PBE0 predicts that orthorhombic RbGaGe2O6 (C222_1) has a PBE0 band gap of 5.86 eV.
PBE0 gives orthorhombic RbAlSi2O6 (C222_1) a PBE0 band gap of 7.31 eV.
PBE0 gives Ra2SrCl6 (P-3m1) a PBE0 band gap of 7.06 eV.
PBE0 predicts that α-lanthanum metaborate has a PBE0 band gap of 8.17 eV.
PBE0 predicts that trigonal CeCd2O2F4 (P-3m1) has a PBE0 band gap of 4.69 eV.